Computed values

When K₂NpBr₄Cl₂ (space group C2/m) is calculated with r2SCAN+rVV10, the DOS effective mass md* of the conduction band is 14 m0, the effective density of states at the conduction band edge at 300 K is 1.4e+21 cm^-3, the CB1–CB2 separation within the CBM spin channel is 0.01 eV, the hole eff. mass is 19 m0, the hole density-of-states effective mass is 9.8 m0 and the effective density of states for holes at T = 300 K is 7.7e+20 cm^-3.
When Na₃AcBi₂Se₆ (space group C2/m) is calculated with r2SCAN+rVV10, the DOS effective mass md* of the conduction band is 1.2 m0, the effective density of states at the conduction band edge at 300 K is 3.5e+19 cm^-3, the spacing of the two lowest CBs is 0.46 eV, the hole eff. mass is 0.90 m0, the hole density-of-states effective mass is 2.9 m0 and the effective density of states for holes at T = 300 K is 1.3e+20 cm^-3.
When BaAu₂P₄ (space group Fddd) is calculated with r2SCAN, the DOS effective mass md* of the conduction band is 1.0 m0, the effective density of states at the conduction band edge at 300 K is 2.6e+19 cm^-3, the spacing of the two lowest CBs is 0.28 eV, the hole eff. mass is 0.26 m0, the hole density-of-states effective mass is 1.7 m0 and the effective density of states for holes at T = 300 K is 5.6e+19 cm^-3.
We ran r2SCAN on Cs5Au4Br (space group Immm) and found that its DOS effective mass md* of the conduction band is 1.2 m0, its effective density of states at the conduction band edge at 300 K is 3.5e+19 cm^-3, its spacing of the two lowest CBs is 0.09 eV, its hole eff. mass is 1.1 m0, its hole density-of-states effective mass is 2.0 m0 and its effective density of states for holes at T = 300 K is 7e+19 cm^-3.
When Cs₂RbMgBr₅ (space group Immm) is calculated with r2SCAN+rVV10, the DOS effective mass md* of the conduction band is 0.39 m0, the effective density of states at the conduction band edge at 300 K is 6.1e+18 cm^-3, the spacing of the two lowest CBs is 0.96 eV, the hole eff. mass is 1.9 m0, the hole density-of-states effective mass is 5.0 m0 and the effective density of states for holes at T = 300 K is 2.8e+20 cm^-3.
We ran r2SCAN on KBeAsO₄ (space group I4̄) and found that its DOS effective mass md* of the conduction band is 0.56 m0, its effective density of states at the conduction band edge at 300 K is 1.1e+19 cm^-3, its spacing of the two lowest CBs is 3.37 eV, its hole eff. mass is 4.2 m0, its hole density-of-states effective mass is 6.2 m0 and its effective density of states for holes at T = 300 K is 3.9e+20 cm^-3.
When BaBi2O6 (space group Fddd) is calculated with r2SCAN, the DOS effective mass md* of the conduction band is 0.47 m0, the effective density of states at the conduction band edge at 300 K is 8.1e+18 cm^-3, the spacing of the two lowest CBs is 1.07 eV, the hole eff. mass is 2.9 m0, the hole density-of-states effective mass is 3.2 m0 and the effective density of states for holes at T = 300 K is 1.5e+20 cm^-3.
When Sb₂O₃ (antimony(III) oxide) (space group C2/m) is calculated with r2SCAN+rVV10, the DOS effective mass md* of the conduction band is 2.7 m0, the effective density of states at the conduction band edge at 300 K is 1.1e+20 cm^-3, the spacing of the two lowest CBs is 0.54 eV, the hole eff. mass is 1.0 m0, the hole density-of-states effective mass is 3.2 m0 and the effective density of states for holes at T = 300 K is 1.4e+20 cm^-3.
We ran r2SCAN+rVV10 on K₃Nd(C₂O₄)₃·3H₂O (space group P1̄) and found that its DOS effective mass md* of the conduction band is 13 m0, its effective density of states at the conduction band edge at 300 K is 1.1e+21 cm^-3, its spacing of the two lowest CBs is 0.30 eV, its hole eff. mass is 29 m0, its hole density-of-states effective mass is 11 m0 and its effective density of states for holes at T = 300 K is 9e+20 cm^-3.
When TlSrFeCl₅ (space group C2/c) is calculated with r2SCAN+U+rVV10, the DOS effective mass md* of the conduction band is 13 m0, the effective density of states at the conduction band edge at 300 K is 1.2e+21 cm^-3, the CB1–CB2 separation within the CBM spin channel is 0.00 eV, the exchange splitting between the conduction band minima of the two spin channels is 0.99 eV, the hole eff. mass is 5.8 m0 and the hole density-of-states effective mass is 2.9 m0.
When Sr₅Te₄Se (space group I4/mmm) is calculated with r2SCAN+rVV10, the DOS effective mass md* of the conduction band is 0.72 m0, the effective density of states at the conduction band edge at 300 K is 1.5e+19 cm^-3, the spacing of the two lowest CBs is 0.02 eV, the hole eff. mass is 0.68 m0, the hole density-of-states effective mass is 1.2 m0 and the effective density of states for holes at T = 300 K is 3.1e+19 cm^-3.
When Ca₂TiNbO₆ (space group P2₁/m) is calculated with r2SCAN+U, the DOS effective mass md* of the conduction band is 2.2 m0, the effective density of states at the conduction band edge at 300 K is 8.1e+19 cm^-3, the CB1–CB2 separation within the CBM spin channel is 0.08 eV, the hole eff. mass is 4.6 m0, the hole density-of-states effective mass is 8.0 m0 and the effective density of states for holes at T = 300 K is 5.7e+20 cm^-3.
When Na₂MgZr₂Se₆ (space group C2/m) is calculated with r2SCAN+rVV10, the DOS effective mass md* of the conduction band is 1.1 m0, the effective density of states at the conduction band edge at 300 K is 2.9e+19 cm^-3, the spacing of the two lowest CBs is 0.32 eV, the hole eff. mass is 0.60 m0, the hole density-of-states effective mass is 1.5 m0 and the effective density of states for holes at T = 300 K is 4.4e+19 cm^-3.
We ran r2SCAN on Na3Mg2P5O16 (space group P2/c) and found that its DOS effective mass md* of the conduction band is 0.56 m0, its effective density of states at the conduction band edge at 300 K is 1e+19 cm^-3, its spacing of the two lowest CBs is 0.23 eV, its hole eff. mass is 8.8 m0, its hole density-of-states effective mass is 11 m0 and its effective density of states for holes at T = 300 K is 8.6e+20 cm^-3.
When SrGeV₂O₈ (space group P3̄) is calculated with r2SCAN, the DOS effective mass md* of the conduction band is 5.7 m0, the effective density of states at the conduction band edge at 300 K is 3.4e+20 cm^-3, the spacing of the two lowest CBs is 0.26 eV, the hole eff. mass is 3.1 m0, the hole density-of-states effective mass is 9.1 m0 and the effective density of states for holes at T = 300 K is 6.8e+20 cm^-3.
When Cs₃PaU₂O₉ (space group P3̄m1) is calculated with r2SCAN, the DOS effective mass md* of the conduction band is 8.1 m0, the effective density of states at the conduction band edge at 300 K is 5.8e+20 cm^-3, the CB1–CB2 separation within the CBM spin channel is 0.00 eV, the hole density-of-states effective mass is 31 m0, the effective density of states for holes at T = 300 K is 4.4e+21 cm^-3 and the energy separation to the next valence band of the same spin is 1.34 eV.